Calculated properties

With DFT (PBEsol), we obtain for BeAlCrSe4 in Imma a bulk modulus B of 80 GPa.
Calculations on In2GaN3 in Cmc21 with r2SCAN+rVV10 yield a shear modulus of 71 GPa and a Young's modulus E of 185 GPa.
Calculations on a (111) slab of orthorhombic K5InS4 in Pbca with r2SCAN+rVV10 (remark: perhaps lowered by a distortion) yield a surface energy per unit area of 0.32 J m⁻².
Calculations on monoclinic ScGaTi4Nb2O16 in P2 with r2SCAN with the gap of HSE06, with independent particles yield a 193 nm k value of the film of 1.68 and a film n at 193 nm of 2.33.
With r2SCAN+rVV10, we obtain for Na6Tl(N3)7 in R-3 a density of 2.57 g/cm^3, a ΔE vs. competing phases of 62 meV per atom and a cohesive energy (E_coh) of 4.02 eV per atom.
With r2SCAN+rVV10, we obtain for Li7Cu3AlGe4 in P-43m a formation energy from the elements of -0.32 eV per atom.
Calculations on monoclinic Ta3W4GeSi13 in C2 with r2SCAN+rVV10 yield an average volume per atom of 13.8 Å³ per atom.
With r2SCAN+U, we obtain for monoclinic lanthanum(III) tungstate in C2/c a magnetization M of 0.00 μB per atom.
Calculations on rhombohedral HfSnS3 in R-3 with hybrid DFT (HSE06) yield a theoretical band gap of 1.28 eV.
With the Boltzmann equation for a metal (r2SCAN, scaled by Ziman's formula, with PBEsol's spin-orbit correction), we obtain for rhombohedral RbY4BiTe4 in R3m (spin-orbit: if heavy) a phonon-limited resistivity at 77 K from the Ziman formula (r2SCAN, including any spin-orbit correction) of 13.54 μΩ cm.
Calculations on rhombohedral Mg3InP3 in R3m with hybrid DFT (HSE06) yield a magnetization M of 0.00 μB per atom.
With DFT (r2SCAN), we obtain for hollandite TiO2 in I4/m a density of 3.45 g/cm^3, a ΔE vs. competing phases of 65 meV per atom and a cohesive energy (E_coh) of 6.72 eV per atom. As measured, it has a density of 3.46 g/cm³ (hollandite TiO2(H)). As measured, TiO2 (phase not stated) has a cohesive energy of 1913 kJ/mol (standard enthalpy of atomisation at 298 K).